Calculated properties

DFT (r2SCAN) run on an N vacancy near the interface of Si3N4 on the polar faces of Al0.25Ga0.75N, 1.2 Å into the amorphous Si3N4 from interface 1, the metal face, (0001), of Al0.25Ga0.75N against Si3N4 (remark: one site in one model; the same calculation in HSE06 missed its lab check) finished: thermodynamic charge-state transition energy (+1/0) from the valence band top of Al0.25Ga0.75N = 2.34 eV, thermodynamic charge-state transition energy (0/-1) from the valence band top of Al0.25Ga0.75N = 2.56 eV
DFT (r2SCAN) run on an N vacancy with added F near the interface of Al2O3 on Al0.25Ga0.75N(0001), 1.5 Å into the Al0.25Ga0.75N from interface 1, the Ga face, (0001), of Al0.25Ga0.75N against Al2O3 (remark: one site in one model; the same calculation in HSE06 missed its lab check) finished: thermodynamic charge-state transition energy (+2/0) from the valence band top of Al0.25Ga0.75N = 1.90 eV
DFT (r2SCAN) run on interstitial O near SiO2-covered polar faces of Al0.25Ga0.75N, 0.5 Å into the amorphous SiO2 from interface 2, the N face, (000-1), of Al0.25Ga0.75N against SiO2, bonded to 2 Si at charge 0, bonded to 1 Ga + 1 Si at charge -2 (remark: one site in one model; the defect moves or rebonds away from this site; not converged with the cell's size; an unsure charge correction; its depth differs with its charge; the same calculation in HSE06 missed its lab check) finished: thermodynamic charge-state transition energy (0/-2) from the valence band top of Al0.25Ga0.75N = 1.93 eV